DFT (PBE) gives Cr3Si-type trimolybdenum silicide a density of 8.866 g/cm³, a mean distance to the nearest neighbour of 2.527 Å, a lattice constant a of 4.910 Å and a mean distance from Mo to its 14 nearest neighbours of 2.853 Å. Experiment gives Mo3Si (Pm-3n) a density of 8.97 g/cm³ (A15, from lattice constants, X-ray) and a = 4.888 Å (A15).
DFT (PBE) predicts that Ta2W2CN3 (Fmm2) has a density of 15.21 g/cm³, a mean distance to the nearest neighbour of 2.212 Å, a lattice constant a of 5.734 Å, a lattice constant b of 5.872 Å, a lattice constant c of 10.16 Å and a mean distance from N to its 6 nearest neighbours of 2.220 Å.
DFT (PBEsol) gives Cd5MgO6 (#157) a density of 6.106 g/cm³, a mean distance to the nearest neighbour of 2.101 Å, a lattice constant a of 6.169 Å, a lattice constant c of 5.631 Å and a mean distance from Cd to its 4 nearest neighbours of 2.198 Å.
DFT (PBE) gives Li4Al3GaO8 (C2) a density of 2.905 g/cm³, a mean distance to the nearest neighbour of 1.826 Å, a lattice constant a of 7.422 Å, a lattice constant b of 7.452 Å, a lattice constant c of 6.333 Å and a β of the conventional cell of 90.17 °.
DFT (PBEsol) gives Ga2AlIn3P3As3 (#8) a density of 4.773 g/cm³, a mean distance to the nearest neighbour of 2.468 Å, a lattice constant a of 7.047 Å, a lattice constant b of 12.21 Å, a lattice constant c of 7.101 Å and a β of the conventional cell of 109.3 °.
DFT (r2SCAN) gives Nb5TaO15 (#1) a density of 5.454 g/cm³, a mean distance to the nearest neighbour of 1.918 Å, a lattice constant a of 7.015 Å, a lattice constant b of 7.157 Å, a lattice constant c of 7.231 Å and a mean distance from Ta to its 5 nearest neighbours of 1.993 Å.
DFT (PBE) gives GaAl3Be2O8 (#6) a density of 3.245 g/cm³, a mean distance to the nearest neighbour of 1.722 Å, a lattice constant a of 7.629 Å, a lattice constant b of 2.976 Å, a lattice constant c of 7.641 Å and a β of the conventional cell of 118.9 °.
DFT (r2SCAN) predicts that SnTiSiO6 (#1) has a density of 3.676 g/cm³, a mean distance to the nearest neighbour of 1.711 Å, a lattice constant a of 5.193 Å, a lattice constant b of 5.260 Å, a lattice constant c of 5.314 Å and a mean distance from Si to its 4 nearest neighbours of 1.631 Å.